DFT results

Calculations on Ba₄Bi₂O [I4mm, tetragonal] with hybrid DFT (HSE06) yield a net magnetization of 0.00 μB per atom.
With DFT (r2SCAN), we obtain for a Cs₄TeO₅(121) slab [I4, tetragonal] a surface energy of 0.30 J m-2.
Calculations on Fe₃Co [P4/mmm, tetragonal] with r²SCAN, with independent particles yield a film k at 193 nm of 1.63, a film refractive index at 193 nm of 0.84 and a thickness needed to block 193 nm light to OD 3 of 70 nm.
With perturbation theory (r²SCAN), we obtain for 1T-HfS₂ an ε∞ used in AMSET of 7.5.
With DFT (r2SCAN), we obtain for Pt4Si [P4/nmm] a ΔHf of -0.48 eV atom⁻¹.
With r²SCAN+rVV10 for the defects, against the other code's G0W0 band edges, we obtain for SrSnI₄ [C2/m, monoclinic] (remark: relaxed again to an a axis 7% shorter than its try's) an n-type Fermi-level limit below the G₀W₀ conduction band edge of 1.05 eV.
With Eliashberg theory (on r²SCAN's linear response, with PBEsol's spin-orbit correction), we obtain for Ba₂TaNb₄O₉ [P4/mmm, tetragonal] a thermodynamic critical field μ₀H_c(T = 0 K) of 0 mT.
With phonons at Γ and the response to a field (r²SCAN), we obtain for BiMgO3 [R3] a static relative permittivity supplied to AMSET of 20.9 and an effective POP energy of 58 meV.
Calculations on NaAs [P212121] with phonons at Γ and the response to a field (r²SCAN) yield a static relative permittivity supplied to AMSET of 13.9 and an effective POP energy of 16 meV.
With DFT (r2SCAN), we obtain for VFe4Co [P4/mmm] a modulus of rigidity (G) of 95 GPa and an E of 240 GPa.
Calculations on YMg₃₀NiO₃₂ [P4/mmm, tetragonal] with r²SCAN+U yield a computed energy gap of 1.07 eV.
With DFT (r2SCAN), we obtain for the (10-1) surface of Hf7TiO16 [P1] a surface energy of 1.38 J m-2.